Computed values

| compound | symmetry | system | functional | remark | result |
|---|---|---|---|---|---|
| Hf2PdAl3 | P63/mmc | - | HSEsol | - | near-Fermi-level density of states (DOS, window half-width ≈ 0.4 eV) 0.604 states/eV per atom |
| LaIr4Se8 | R-3m, No. 166 | substitutional I on the Se site (site 1 of 2), 1 out of 16 | optB88-vdW | - | near-Fermi-level density of states (DOS, window half-width ≈ 0.4 eV) 0.294 states/eV per atom |
| Ga3AlAsSb3 | P1, No. 1 | neutral vacancy on the Al sublattice, 32-atom supercell, referenced to the pure elements | DFT-LDA | doubtful: it includes the strain energy of another functional's geometry | defect formation energy 2.49 eV |
| MnCo2Al | - | (110)-cut slab, thickness ≈ 10 Å, Sn substituted for the outermost Al | hybrid DFT (HSE06) | - | magnetic moment per atom 1.51 μ_B/atom |
| YIrBi | P31m, No. 157 | substitutional Hf on the Y site, 1 out of 9 | r²SCAN+SOC | doubtful: it includes the strain energy of another functional's geometry | substitution energy 0.59 eV |
| Cu2CdSiS4 | Pmn21 | Pt substituting for Cd, 1 in 4 | r²SCAN-L | doubtful: it includes the strain energy of another functional's geometry | substitution energy 2.22 eV |
| Hf3Cu2Zn9 | C2/m, No. 12 | neutral interstitial O, 28-atom supercell, referenced to the pure elements | DFT (PBEsol) | - | defect formation energy -3.03 eV |
| antiperovskite Ni3InN | - | substitutional P on the N site, dopant: P, 25% | DFT-LDA | - | near-Fermi-level density of states (DOS, window half-width ≈ 0.4 eV) 0.484 states/eV per atom |
| MnCO3 | P2/c | neutral Mn vacancy, 40-atom cell | DFT (r2SCAN) | not the ground state | cell spin magnetic moment 33 μ_B; highest spin moment of any atom 4.420 μ_B |
| BaNi3 | R-3m, No. 166 | - | DFT (PBEsol) | without LO-TO splitting | highest optical phonon frequency at Γ 265 cm^-1 |
| YSc6InN8 | R3m, No. 160 | neutral vacancy on the Sc sublattice (site 4 of 6), supercell size: 48 atoms | BEEF-vdW | doubtful: the moment doesn't fit the electron count, so bands are partly filled on this k-mesh | cell spin magnetic moment 2.047 μ_B; highest spin moment of any atom 0.270 μ_B |
| MgCrF6 | R-3, No. 148 | substitutional Fe on the Cr site, 1 out of 4 | DFT (PBEsol) | - | near-Fermi-level density of states (DOS, window half-width ≈ 0.4 eV) 0.456 states/eV per atom; spin polarisation near the Fermi level 99.70 %; cell spin magnetic moment 10 μ_B; highest spin moment of any atom 3.461 μ_B |
| CaAuAs | P-6m2, No. 187 | (11-20) slab, film thickness 19.5 Å | DFT (r2SCAN) | - | calculated band-gap energy 0.00 eV |
| L12-ordered Fe3Pt | - | substitutional Bi on the Fe site, 1 out of 24 | DFT (r2SCAN) | - | average distance from the impurity site to the 12 nearest atoms 2.824 angstrom; per-atom volume change ΔV/V_0 3.324 % |
| Rb2TiCl4Br2 | I4/mmm, No. 139 | - | DFT (PBEsol) | - | formation enthalpy -1.81 eV per atom |
| Ba2Ir2SO3 | Pm | - | vdW-DF-cx | - | formation enthalpy -1.60 eV per atom |
| Sr5Pd2Ag | Fmmm, No. 69 | neutral Sr interstitial, 32-atom supercell, referenced to the pure elements | PET-MAD-S 1.6 (machine-learned potential) | - | defect formation energy 2.50 eV |
| Fe3S4 | P63/m, No. 176 | - | SCAN+rVV10 | doubtful: it includes the strain energy of another functional's geometry | formation enthalpy -0.40 eV per atom |
| V2AuS4 | Imm2, No. 44 | (110) slab, film thickness 15.3 Å | HSE12s | - | workfunction 5.30 eV |
| In2GaP2Sb | Imm2, No. 44 | substitutional Pb on the Ga site, 1 out of 5 | DFT (r2SCAN) | - | a-axis lattice constant 4.265 angstrom; lattice constant b 12.74 angstrom; c 6.047 angstrom; average distance from the impurity site to the 4 nearest atoms 2.798 angstrom; per-atom volume change ΔV/V_0 2.994 % |
| Zr2In | C2/m, No. 12 | (001) slab, film thickness 13.8 Å | hybrid DFT (HSE06) | doubtful: it includes the strain energy of another functional's geometry | surface energy per unit area 1.56 J/m2 |
| Sn4GeTe5 | C2/m | neutral Sn-on-Te antisite (site 2 of 3), 30-atom cell | DFT (r2SCAN) | doubtful: the cells may differ in a second way, such as a distortion that only some of them made, so their differences needn't come from the stated change | largest displacement of a host atom 0.224 angstrom |
| Zr2HF | P-4m2, No. 115 | - | DFT-LDA | - | near-Fermi-level density of states (DOS, window half-width ≈ 0.4 eV) 0.505 states/eV per atom |
| Ag3AsS4 | Pmn21, No. 31 | - | hybrid DFT (HSE06) | - | median ħω of optical transitions 5.724 eV |
| Hf2S | P63/mmc, No. 194 | substitutional Mo on the Hf site, 1 out of 16 | DFT (r2SCAN) | - | a-axis lattice constant 3.347 angstrom; c 11.72 angstrom; average distance from the impurity site to the 3 nearest atoms 2.496 angstrom; per-atom volume change ΔV/V_0 -1.600 % |
| HfNb2Mo | P4/mmm, No. 123 | - | TM | - | near-Fermi-level density of states (DOS, window half-width ≈ 0.2 eV) 1.248 states/eV per atom; avg. Fermi velocity v_F 4.042 10⁵ m/s |
| orthorhombic FeSi2 | - | substitutional Cd on the Si site (site 2 of 2), dopant: Cd, 3.12% | r²SCAN+rVV10 | - | cell spin magnetic moment 2 μ_B; highest spin moment of any atom 1.437 μ_B |
| TaV2W3 | P4/mmm, No. 123 | substitutional Mo on the W site (next to 8 V and 6 W), 1 out of 12 | DFT (PBEsol) | - | substitution energy -0.06 eV |
| Sc2PAs | P4/mmm, No. 123 | - | r²SCAN+SOC | - | near-Fermi-level density of states (DOS, window half-width ≈ 0.4 eV) 0.107 states/eV per atom |
| Mg3La3PdAu2 | P-62m | - | HISS | - | calculated band-gap energy 0.00 eV |
| Co4Pt | I4/m, No. 87 | - | MEAM (force field) | - | lowest ω_opt(Γ) (< 0 if imaginary) 160.8 cm^-1 |
| CoCu2Al3 | P3m1, No. 156 | (11-20) slab, film thickness 5.4 Å | DFT (PBEsol) | - | calculated band-gap energy 0.00 eV |